formula & space group & case & theory & remark & result \\
\hline
Si$_{3}$H$_{8}$/ScSi(010) (Sc/Si-terminated, axis convention c < a < b) & - & - & detailed balance with unit sticking on r2SCAN+rVV10//rev-vdW-DF2 & the same calculation in rev-vdW-DF2 missed its lab check on binding energies; some starts fell apart, so it may be short-lived & log10 of the rate constant for desorption in s⁻¹ at 200 °C -5.8; log10 of the rate constant for desorption in s⁻¹ at 300 °C -1.4; log10 of the rate constant for desorption in s⁻¹ at 400 °C 1.8 \\
the reaction Al(iPr-amd)Cl* → AlCl* + iPr-amd* on Al-terminated θ-CuAl2(001) & - & iPr-amd: N,N'-diisopropylacetamidinate & rev-vdW-DF2 & this method puts whole depositions too far uphill & reaction energy E$_{rxn}$, non-interacting separate adsorbates 0.31 eV \\
transition state of the gas-phase reaction MoH2Cp2 + Si(O)(OSiH3)2 → MoH(OSiH(OSiH3)2)Cp2 & - & singlet path; second reactant: a molecular model of a silanone, which is an Si=O; surface modeled: silica & ωB97X-D3(BJ) & - & imaginary frequency ν‡ (absolute value) 409 cm^-1; length of the additional Mo-Si bond between the two reactants 3.06 Å; Mo–Si Mayer BO (additional inter-reactant bond) 0.20; total Hirshfeld charge of the reactant 1 fragment 0.55 e \\
amorphous InGaZnO4 & - & O atom (bonded to 1 In, 1 Ga and 2 Zn; 2.84 Å from the defect) at an O vacancy (charge +2; the missing O was bonded to 1 In, 1 Ga and 2 Zn; nearest metals Ga at 2.0 Å, Zn at 2.1 Å, Zn at 2.2 Å, In at 2.4 Å and Ga at 3.5 Å) & LAK on r2SCAN geometries & such values missed their lab check; a learned potential made the glass & nuclear quadrupole coupling constant C_Q of ¹⁷O -2.86 MHz \\
(100) surface of HfF$_{4}$ & - & reaction Hf* + 4 F* + 3 HNMe2(g) → Hf vacancy + HfF(NMe2)3(g) + 3 HF(g) at a top Hf atom (originally bonded to 6 F), cell area 1.52 nm² & ωB97M-V//r2SCAN+rVV10 & r2SCAN+rVV10 missed its lab check on which materials etch & ΔE$_{rxn}$ per atom removed (overall reaction) 7.12 eV \\
reaction C2H4* → 2 CH2* on Ni-terminated δ-Ni2Si(100) (axes b < a < c) & - & - & optB88-vdW//rev-vdW-DF2 & the same calculation in rev-vdW-DF2 missed its lab check & energy barrier for the surface reaction from the adsorbed initial state 1.87 eV; apparent activation energy relative to the gas-phase reactant 0.55 eV \\
Si(100)-(2×1):Cl with Cl–Si–Si–Cl dimers & - & C atom (in C2H6Al; bonded to 3 H and Al; one of 2 alike) of reacted AlMe3 (split into C2H6AlCl (with Cl from the slab, with no bond to the surface) and CH3 (on Si)), surface coverage 0.85 nm⁻² & r2SCAN ΔSCF on r2SCAN+rVV10 geometries & not checked against measurements; other products may be lower & C 1s binding energy shift relative to C bonded to 3 H and Al in gas-phase trimethylaluminum -0.61 eV; initial-state C 1s CLS (ref.: C bonded to 3 H and Al in gas-phase TMA, AlMe3) 0.51 eV; final-state (screening) part of the C 1s shift (relative to C bonded to 3 H and Al in gaseous AlMe3) -1.12 eV \\
wurtzite AlN & P63mc & Ta on Al's site, neutral, 2 unpaired electrons & DFT (PBEsol) & - & minimum principal value of the onsite force-constant tensor Φ$_{ii}$ of the tantalum atom 14.3 eV/Å²; Ta self-force constant in the principal direction of intermediate stiffness 32.4 eV/Å²; largest eigenvalue of the on-site force-constant matrix of Ta 32.4 eV/Å² \\
the first intermediate in the aqueous cleavage of the Si-N bond of Si(NHSiH3)2F-NHSiH3 (a cluster model of silicon nitride) by water (helped by F⁻) & - & 3 further explicit waters, etchant at 1 mol/L, associative path; at this point: adduct & ωB97M-V/SMD//B3LYP-D4 & - & WBI of the Si–N bond to the leaving group 0.70; IAO atomic charge at the Si centre 1.76 e; leaving-nitrogen IAO charge -1.16 e; Wiberg bond index (WBI) for the new Si-O bond 0.48 \\
decomposition of surface-bound CHOH to surface-bound COH and hydrogen adatom on Rh(111) & - & - & RPBE//rev-vdW-DF2 & - & energy barrier for the surface reaction from the adsorbed initial state 0.07 eV \\
gallium phosphide & - & phosphorus–gallium divacancy, charge +2, spin 1, about Cs symmetry, nucleus: P with 4 Ga at 2.36 to 2.37 Å, 7.63 Å from the atom with the most spin, mean of 2 alike & HSE06 hybrid DFT & - & Voronoi atomic spin population ρ 0.033 electrons; integrated s spin density inside the atomic PAW sphere 0.002 electrons; N$_{p}$↑ − N$_{p}$↓ in the atom's PAW sphere 0.019 electrons \\
am-Al$_{2}$O$_{3}$ with a surface OH concentration of 7.2 per nm² & - & Hf atom (in C12H33HfN4; bonded to 4 N, and to O of the surface) of reacted Hf(NEtMe)4 (turned into C12H33HfN4 (with H from the slab, on O)), surface coverage 0.45 nm⁻² & r2SCAN ΔSCF on r2SCAN+rVV10 geometries & not checked against measurements; one small patch, and a learned potential made the glass; the surface is metastable, as it has a lower form; other products may be lower; less sure for a transition metal in a compound & Hf 4f7/2 core-level shift (CLS) referenced to Hf coordinated by 4 N in the free Hf(NEtMe)4 molecule 0.63 eV; initial-state part of the Hf 4f7/2 shift (relative to Hf bonded to 4 N in gaseous Hf(NEtMe)4) 1.17 eV; final-state (screening) part of the Hf 4f7/2 shift (relative to Hf bonded to 4 N in gaseous Hf(NEtMe)4) -0.54 eV \\
amorphous oxide with a metal composition of In:Ga:Zn = 4:2:3 & - & O atom (bonded to 2 In and 2 Zn; 2.92 Å from the defect) at an O vacancy holding one H (charge +1; as H on metal; the missing O was bonded to 3 In and 1 Zn; nearest metals In at 2.1 Å, In at 2.3 Å, Zn at 2.4 Å, In at 2.7 Å and Zn at 3.1 Å) & LAK on r2SCAN geometries & such values missed their lab check; a learned potential made the glass & nuclear quadrupole coupling constant C_Q of ¹⁷O -3.28 MHz \\
organosilicate glass (SiCOH) with one methyl group to each Si (modelled as Si22C22O33H66) & - & one HF molecule, at one cell's bottleneck, centred 1.2 Å from the nearest atom of the undisturbed glass, closest contact H to O 1.58 Å & r2SCAN+rVV10 & not checked against measurements; the glass is a bond-switching model; one of the path's saddles is unconfirmed, so the barrier may be too low; a lower path may be missing & activation energy of permeability (peak of the lowest-barrier path across the glass, gas-phase reference) -0.23 eV; energy barrier for diffusion along the easiest path through the glass (highest point minus lowest-energy site) 0.33 eV; ZPE correction to the permeation barrier 0.08 eV \\
freestanding (201)-oriented antipolar Pbca HfO$_{2}$ thin film with a thickness of 12 cation layers & - & bare slab, Miller indices for a 10.0 × 5.2 × 5.0 Å cell & r2SCAN+rVV10 & not checked against measurements & average metal–oxygen bond distance for surface O bonded to 2 cations 2.05 Å; avg. Bader charge of surface O (CN = 2) -1.32 e; average metal–oxygen bond distance for surface O bonded to 3 cations 2.12 Å; avg. Bader charge of surface O (CN = 3) -1.31 e \\
the C11b WSi2(110) / 4 atomic planes of hcp Ru(0001) / C11b WSi2(110) junction & - & listed from the bottom up, matched at 1:3:1 surface cells, strained by up to 2.5%, close-packed rows parallel & r2SCAN meta-GGA & an idealized interface; a lower structure may exist & interlayer spacing (between the Ru and the upper WSi2) 2.17 Å; shortest Ru–Si bond length across the Ru/top WSi$_{2}$ interface 2.35 Å; shortest Ru–W bond length across the Ru/top WSi$_{2}$ interface 2.69 Å \\
amorphous oxide with a metal composition of In:Ga:Zn = 3:1:1 & - & O atom (neighbours In at 2.10 Å (which has 5 O), In at 2.12 Å (6 O), In at 2.12 Å (5 O); 2.23 Å from the defect) at an O vacancy (charge +2; the missing O was bonded to 3 In; nearest metals In at 2.2 Å, In at 2.2 Å, In at 2.7 Å, In at 3.4 Å and In at 3.6 Å), broadened by 1 eV, energy scale aligned to the experimental peak of ZnO & LAK with a full core hole on r2SCAN geometries & not checked against measurements; a learned potential made the glass; includes a lasting rearrangement of the glass & O K-edge absorption cross section at the 1st of 2 peaks 1.26 Mb; O K-edge absorption cross section at the 2nd of 2 peaks 0.52 Mb \\
gaseous ZrHF & - & name: fluorohydridozirconium & r2SCAN-D4//ωB97X-D3(BJ) & the singlet is spin-contaminated, so the true gap is probably about twice this & singlet–triplet splitting ΔE$_{ST}$ (singlet minus triplet, no ZPE) 0.15 eV \\
Sn-doped InP (F-43m, 6.1×10²⁰ cm⁻³, 3.12% of In sites substituted) & - & periodic impurity array (q = 0), undoped r2SCAN+rVV10 latt. params., w/o SOC & r2SCAN meta-GGA & not checked against measurements & rigid-band E$_{F}$ − E$_{CBM}$ of the pure host at equal electron concentration 0.920 eV; N(E$_{F}$) of the undoped host with rigid bands filled to the same electron concentration 3.7e+21 per eV per cm³ \\
GaMe3 adsorbed on bare rutile SnO2(110) & - & 0.78 intact molecules per nm² & RPBE-D3//r2SCAN+rVV10 & not checked against measurements; depends on the slab's thickness; at best metastable, as a reacted form is lower in r2SCAN+rVV10 & E$_{ads}$ (negative for stable adsorption) -0.86 eV \\
α-quartz SiO$_{2}$(0001) (9.7 geminal silanols per nm²) with adsorbed BH$_{3}$ & - & 0.70 intact molecules per nm² & HSE06-D3//r2SCAN+rVV10 & the same calculation in r2SCAN+rVV10 missed its lab check & energy of adsorption from half an isolated B$_{2}$H$_{6}$ molecule 0.12 eV \\
decomposition of surface-bound CH$_{3}$CH$_{2}$CH$_{2}$C to surface-bound CH$_{3}$CH$_{2}$CHC and hydrogen adatom on Co(0001) & - & - & RPBE//rev-vdW-DF2 & - & energy barrier for the surface reaction from the adsorbed initial state 0.72 eV \\
gas-phase ion-pair formation e⁻ + BMe2(NEt2) → BMe2⁻ + NEt2⁺ (rearranged) + e⁻ & - & - & B2GP-PLYP-D3(BJ)//ωB97X-D3(BJ) & not checked against measurements & reaction threshold energy from thermochemistry at 0 K 10.34 eV \\
reaction Si2H6* → 2 SiH3* on Si/Ti-terminated C54-TiSi2(131) (axes a < b < c) & - & - & optB88-vdW//rev-vdW-DF2 & not checked against measurements & reaction energy E$_{rxn}$, non-interacting separate adsorbates -1.15 eV \\
clean Ir(111) surface & - & surface Ir atom (bonded to 9 Ir, and to Mo of the adsorbate; 0.1 Å above the adsorbate-free surface's top heavy atom) beside the adsorbed product of the step MoO2Cl2 → MoO2Cl* + Cl*, surface coverage 0.98 nm⁻² & r2SCAN ΔSCF on r2SCAN+rVV10 geometries & its lab check passed, but had no case like this; the product may have lower forms & binding energy E$_{b}$ of the iridium 4f7/2 level with respect to the Fermi energy after calibration to one experimental line 60.60 eV; E$_{B}$(Ir 4f7/2) − E$_{B}$(substrate Ir 4f7/2) -0.21 eV; initial-state contribution to the Ir 4f7/2 core-level shift relative to the substrate peak -0.34 eV; final-state (screening) contribution to the Ir 4f7/2 binding energy shift from the substrate line 0.13 eV \\
reaction CoH(tmeda)Cl* + H* → Co(tmeda)Cl* + H2* on Al/Co-terminated CoAl(110) & - & tmeda: tetramethylethylenediamine & harmonic transition-state theory on r2SCAN+rVV10//rev-vdW-DF2 & the same calculation in rev-vdW-DF2 missed its lab check on barriers; the energy of spin polarization is rev-vdW-DF2's; may be too high, as its change with spin is borrowed; the slab's lower magnetic state isn't used & log₁₀(k_−1/s⁻¹), reverse step, per site with θ = 1 for each reacting adsorbate, T = 300 °C 7.1 \\
silver incorporated at one Si lattice site 5.1 Å beneath the PtSi(011) surface (Si-terminated) & - & lattice constants ordered b < a < c & rev-vdW-DF2 & - & Ag height above the topmost atoms of the clean surface -5.11 Å; Ag displacement from the ideal lattice site 0.08 Å; nearest-neighbor Ag–Pt distance 2.65 Å; nearest-neighbor Ag–Si distance 2.85 Å; Ag Bader charge 0.05 e; maximal displacement magnitude among host atoms 0.24 Å \\
bare Mo(110) & - & reaction Et2S → C4H9S* + H* (by C-H scission; Et2S = diethyl sulfide), 1.12 nm² cell, gas at 10 Pa & transition-state theory on rev-vdW-DF2//r2SCAN+rVV10 & this method missed its lab check on sticking probabilities; assumes that the H is carried off & log₁₀ of the net reaction rate per surface site (s⁻¹) at 150 °C, side reactions ignored 4.4; log₁₀ of the net reaction rate per surface site (s⁻¹) at 250 °C, side reactions ignored 4.4; log₁₀ of the net reaction rate per surface site (s⁻¹) at 350 °C, side reactions ignored 4.3; log₁₀ of the net reaction rate per surface site (s⁻¹) at 450 °C, side reactions ignored 4.3 \\
Al(CH$_{3}$)$_{2}$* → Al(CH$_{3}$)* + CH$_{3}$* on Ni(111) & - & - & harmonic transition-state theory on rev-vdW-DF2 & this method missed its lab check on barriers & base-10 logarithm of the forward reaction rate constant in s⁻¹ at 200 °C 12.2; base-10 logarithm of the forward reaction rate constant in s⁻¹ at 300 °C 12.3; base-10 logarithm of the forward reaction rate constant in s⁻¹ at 400 °C 12.3; log₁₀(k_−1/s⁻¹), reverse step, per site with θ = 1 for each reacting adsorbate, T = 300 °C 8.1 \\
gas-phase dissociative electron attachment e⁻ + tBuSH → (CH3)2CSH + CH3⁻ & - & parent molecule: tert-butanethiol & B2GP-PLYP-D3(BJ)//ωB97X-D3(BJ) & not checked against measurements & reaction threshold energy from thermochemistry at 0 K 3.45 eV \\
single Ru adatom on a free-standing h-BN monolayer containing a single B vacancy & - & adsorption minimum, periodically repeated 71-atom sheet & r2SCAN+rVV10 & - & HOMO level, with the atom-side vacuum level as zero -4.39 eV; ε$_{LUMO}$ relative to E$_{vac}$ on the atom's side -3.42 eV \\
aqueous cleavage of the Si-H bond of Si(OSiH3)3-H (a cluster model of silicon's native oxide) by HF2⁻ with NH4⁺ & - & extra explicit H2O: 3, etchant: 1 mol/L, preassociated, mechanism: associative & PBE0-D3(BJ)/SMD//B3LYP-D4 & this method missed its lab check & relative Gibbs energy of the pre-reactive complex (25 °C, separated reactants as zero) 32.1 kJ mol⁻¹; Gibbs energy of activation Δ‡G for TS1 measured from the isolated reactants (formation of the Si-F bond, 25 °C) 58.3 kJ mol⁻¹; G(adduct intermediate) − G(separated reactants) at 25 °C 42.7 kJ mol⁻¹; Gibbs energy of the second transition state relative to the separated reactants (Si-F forms, Si-H breaks and H transfer, 25 °C) 76.6 kJ/mol; relative Gibbs energy of the post-reaction complex (25 °C, separated reactants as zero) -64.7 kJ mol⁻¹ \\